Computed values

formula  space group  system  functional  remark  result
RbCO  I4/mmm, #139  -  mTASK  -  photon energy at which the absorption coefficient reaches 10 μm⁻¹ 6.949 eV; optical reflectance for 589 nm light 5.130 %; refractive index at a wavelength of 589 nm 1.586; imaginary part of the refractive index at 589 nm 0.000; refractive index at a wavelength of 193 nm 1.950; imaginary part of the refractive index at 193 nm 0.022
K2BrI  P4/mmm, #123  -  vdW-DF3-opt2  -  atomic volume 39 Å³ per atom
VPbS3  Cmc2_1, #36  FM ordering  LDA  doubtful: it includes the strain energy of another functional's geometry  formation enthalpy -0.7 eV atom⁻¹
HgAt2  I-42d, #122  -  HISS  -  CBM effective mass 0.20 m_0
CrPd2Ag  P4/mmm  at 16 GPa  TASK  -  N(E) within ~0.2 eV of EF 0.590 states/eV per atom; average electron speed at the Fermi level 4.610 10⁵ m/s; spin polarization ratio near the Fermi energy 58.31 %; largest on-site spin moment 3.803 Bohr magnetons
Al2CoRu2Nb  Pmma, #51  -  r2SCAN+rVV10  -  atomic volume 14 Å³ per atom
Ga4PAsSb2  Amm2  -  WC  -  atomic volume 25 Å³ per atom
W3VNb2  P4/mmm, #123  -  r2SCAN+SOC  -  computed band gap Eg 0.0 eV